RPBE gives H2S adsorbed on the clean Ru(0001) surface (adsorbed without dissociation, 0.99/nm²) (remark: at best metastable, as a reacted form is lower in r2SCAN+rVV10) a shortest bond from adsorbate S to surface Ru of 2.35 Å. r2SCAN with HSE06 band edges predicts that fluorine-site carbon (CF) in alpha-aluminum trifluoride (space group R-3c) (remark: the host's gap may be too narrow) has a transition level above valence band (+1/0) of 4.72 eV, a transition level below conduction band (+1/0) of 5.79 eV, a transition level above valence band (0/-1) of 6.75 eV, a transition level below conduction band (0/-1) of 3.76 eV, a transition level above valence band (-1/-2) of 9.44 eV and a transition level below conduction band (-1/-2) of 1.07 eV. rev-vdW-DF2 predicts that the loss of one Cl atom from adsorbed Al(CH2CHCH2)Cl2 to the Al/Ir-terminated IrAl(110) surface, leaving Al(CH2CHCH2)Cl* and Cl* (remark: this method missed its lab check) has an activation barrier from the adsorbed reactant of 0.24 eV and an energy of the transition state relative to the gas-phase reactant of -2.66 eV. r2SCAN+rVV10 gives SiMe3(NMe2) adsorbed on a free monolayer of MoS2 (adsorbed without dissociation, 0.72/nm²) a net Bader charge on the adsorbate of 0.01 e and a vacuum level shift on adsorption of -0.21 eV. r2SCAN-D4//ωB97X-D3(BJ) predicts that the gas-phase dissociation BCl(NEtMe) → B(NEtMe) + Cl (remark: not checked against measurements) has a bond dissociation energy at 0 K of 4.14 eV. rev-vdW-DF2//r2SCAN+rVV10 gives the reaction O-H* + Mo(NtBu)2(NMe2)2 → O-Mo(NtBu)2(NMe2)* + HNMe2 (Mo(NtBu)2(NMe2)2 = bis(tert-butylimido)bis(dimethylamido)molybdenum) at a full inhibitor layer of aniline (bound by aniline + OH* → C6H6N* + H2O; 4.5 per nm²) on amorphous Al2O3 film surface with an areal OH density of 7.2/nm² (lateral cell area: 1.11 nm²) (remark: not checked against measurements; a surface atom is drawn up, over an unknown barrier; from a constrained structure, not a true saddle; one patch of a glass that a learned potential made; the slab has a lower form) a transition-state energy (relative to the separated reactants) of 10.16 eV and a shift of the transition-state energy by the inhibitor (inhibited less uninhibited surface, each at its best site) of 11.05 eV. ωB97M-V/SMD//B3LYP-D4 gives the aqueous cleavage of the Si-N bond of Si(NH2)2F-NHSiH3 (a cluster model of silicon nitride) by HF2⁻ (no further explicit waters, etchant at 1 mol/L, associative path) (remark: this method missed its lab check; the change with temperature is unreliable; probably overstates the barrier, as another protonated group would leave first; with so few waters the separated reactants lie too high, so the etchant seems too reactive; ωB97M-V's Si-N barriers are far below those from measured etch rates) a Gibbs energy barrier at 80 °C (largest rise from the reactants or any minimum reached first, even off the path) of 49.2 kJ/mol and a log10 of the Eyring rate per bond in s⁻¹ (80 °C, 1 mol/L of etchant) of 5.6. LAK on r2SCAN geometries gives an In atom (bonded to 5 O; to 6 O without the defect; 2.79 Å from the defect) at interstitial H (charge +1; as a hydroxyl; nearest metals Ga at 2.4 Å, In at 2.7 Å, Ga at 2.8 Å, In at 2.8 Å and In at 2.8 Å) in amorphous oxide with a metal composition of In:Ga:Zn = 4:2:3 (remark: such values missed their lab check, which had only other elements; a learned potential made the glass) a quadrupole coupling C_Q of ¹¹⁵In of -305 MHz. r2SCAN ΔSCF on r2SCAN+rVV10 geometries predicts that a surface O atom (bonded to Si, and to Ta of the adsorbate; level with the adsorbate-free surface's top heavy atom; one of 2 alike) beside the adsorbed product of the step O-H* + O-TaCl4* → (O)2TaCl3* + HCl (earlier: TaCl5 binds at O-H and loses Cl as HCl) on am-SiO2 with a surface OH concentration of 4.1 per nm² (adsorbate coverage of 0.69 per nm²) (remark: its lab check passed, but had no case like this; one small patch, and a learned potential made the glass; the surface is metastable, as it has a lower form; the product may have lower forms) has a core-level O 1s binding energy (from the vacuum level of the adsorbate-free surface, calibrated to one measured line) of 537.62 eV, a core-level O 1s binding-energy shift (relative to the substrate's own line) of -0.58 eV, an initial-state part of the O 1s shift (relative to the substrate's own line) of 0.17 eV and a final-state (screening) part of the O 1s shift (relative to the substrate's own line) of -0.75 eV. rev-vdW-DF2 gives CH2CCHCCH adsorbed on the Mo(110) surface a zero-point energy change on adsorption of -0.02 eV, a net Bader charge on the adsorbate of -1.96 e, a work function change on adsorption (one adsorbate per 1.12 nm²) of -0.49 eV and a highest harmonic wavenumber of the adsorbate of 3011 cm-1. RPBE//rev-vdW-DF2 predicts that Ni(PF3) adsorbed on δ-Ni2Si(100) (b < a < c setting) with Ni termination (remark: the same calculation in rev-vdW-DF2 missed its lab check) has a formation energy (against Ni(s), HF(g), PH3(g) and H2(g)) of -2.25 eV. scalar-relativistic ωB97M-V predicts that the isolated neutral Al–K diatomic system (lowest state identified, atoms colliding head-on, vs. initial relative kinetic energy) (remark: not checked against measurements) has a distance of closest approach (at 1 eV) of 2.293 Å, a distance of closest approach (at 3 eV) of 1.972 Å, a distance of closest approach (at 10 eV) of 1.571 Å, a distance of closest approach (at 30 eV) of 1.257 Å, a distance of closest approach (at 100 eV) of 0.937 Å and a distance of closest approach (at 300 eV) of 0.643 Å. r2SCAN on r2SCAN+rVV10 geometries predicts that 2H-stacked WS2 (P63/mmc) in which niobium substitutes for 3.12% of the tungsten atoms (impurity density 5.7×10²⁰ cm⁻³) (layered bulk, neutral dopants in a periodic supercell, undoped r2SCAN+rVV10 lattice parameters, without SOC) (remark: not checked against measurements) has a number of free holes per dopant of 1. r2SCAN+rVV10 gives adsorbed CF2 on rutile SnO2(110) after fluorination to 4.7 terminal plus 4.7 bridging F per nm² (coverage 0.78 per nm², reacted: CF4 (with F2 from the surface, unbound)) (remark: not checked against measurements; electrons probably enter the slab's conduction band, so it's sensitive to the cell and method; depends on the slab's thickness; other products may be lower) a reactive adsorption energy from the gas (negative if exothermic) of -0.96 eV. PBE0-D3(BJ) gives the gas-phase reaction Si(NMe2)3(NEtMe) → Si(NMe2)2(NEtMe) + NMe2 (remark: not checked against measurements) a bond dissociation enthalpy at 298 K of 391.8 kJ/mol and a reaction entropy at 298 K and 1 bar of 218 J/(mol K). r2SCAN-D4//ωB97X-D3(BJ) gives the gas-phase protolysis WH2Cp2 + N2H4 → WH2(NH2NH)Cp + CpH (remark: the same calculation in ωB97M-V missed its lab check on transition metals' reaction enthalpies) a reaction enthalpy at 298 K of 121.2 kJ/mol. B2GP-PLYP-D3(BJ)//ωB97X-D3(BJ) gives gaseous SiCl3(Me-amd) (name: trichloro(N,N'-dimethylacetamidinato)silane) (remark: not checked against measurements) a vertical ionization energy of 8.97 eV, an adiabatic ionization energy of 8.55 eV, an adiabatic electron affinity of 0.27 eV and an anion vertical detachment energy of 1.69 eV. r2SCAN+rVV10 gives the reaction HF(g) → HF(surface, split or whole) on fluorinated monoclinic ZrO2(001), with 7.5 bridging F per nm², after adsorbing 1.9 HF per nm² (1.07 nm² cell) (remark: not checked against measurements) a mean reaction energy (from zero up to this coverage) of -1.62 eV and a mean reaction energy (from 0.9 per nm² up to this coverage) of -1.72 eV. r²SCAN gives a Zn atom (bonded to 4 O at 1.86 to 2.06 Å) in InGaZnO4 (amorphous, low density, 5.53 g/cm³) (defect-free quenched configuration #6) (remark: such values missed their lab check; a learned potential made the glass) a quadrupole coupling C_Q of ⁶⁷Zn of -23.7 MHz and a field-gradient asymmetry η of 0.59. PBEsol + non-self-consistent spin-orbit coupling on rescaled r2SCAN geometries predicts that tungsten carbide (space group P-6m2) (remark: not checked against measurements) has a bulk ballistic conductance per area at 300 K (along [1-210]) of 0.298 ×10¹⁵ S/m². scalar-relativistic ωB97M-V predicts that the isolated neutral Na–Cs diatomic system (classical trajectories on the repulsive branch of the lowest potential curve found, at the stated c.m. energy) (remark: not checked against measurements) has a momentum-transfer cross section (at 100 eV) of 3.97 Å², a momentum-transfer cross section (at 300 eV) of 2.27 Å² and a momentum-transfer cross section (at 1000 eV) of 1.14 Å². transition-state theory on r2SCAN-D4//PBE0-D3(BJ) gives the gas-phase reaction Ga(OEt)3 → GaH(OEt)2 + MeCHO (remark: not checked against measurements) a log10 of the high-pressure rate constant in s⁻¹ (200 °C) of -1.6, a log10 of the high-pressure rate constant in s⁻¹ (300 °C) of 1.1 and a log10 of the high-pressure rate constant in s⁻¹ (400 °C) of 3.0. RPBE//r2SCAN+rVV10 predicts that the reaction Cl* + H* → HCl(g) (recombinative desorption) at the two atoms of one dimer (Ge-Cl and Ge-H) on Ge(001)-(2×1) with all other surface sites capped by Cl (2.56 nm² slab cell) (remark: r2SCAN+rVV10 missed its lab check on barriers) has an activation barrier of 1.36 eV, a reverse barrier (from the adsorbed products) of 0.25 eV and an overall barrier (largest rise from any state to a later one, desorption included) of 1.36 eV. r²SCAN predicts that the +2 charge state of the peroxide created when holes self-trap in amorphous 3:1:1 In-Ga-Zn oxide (charge +2, as a peroxide ion, with O bonded to Ga at 2.19 Å, In at 2.20 Å, Ga at 2.24 Å, and O bonded to Zn at 2.01 Å, Ga at 2.07 Å, In at 2.29 Å) (remark: a learned potential made the glass; the holes would rather be in the valence band) has a O-O bond length of 1.502 Å, a highest harmonic wavenumber of the defect's atoms, with the host held of 849 cm-1 and a mean Bader charge of that O of -0.72 e.